| compound | symmetry | method | remark | BaSrTiS4–BaSrTiSe4 mixing energy (P21/m endmembers as reference) [meV atom⁻¹] |
|---|---|---|---|---|
| BaSrTiSeS3 | P21, monoclinic | DFT (LDA) | doubtful: it includes the strain energy of another functional's geometry | 12.96 |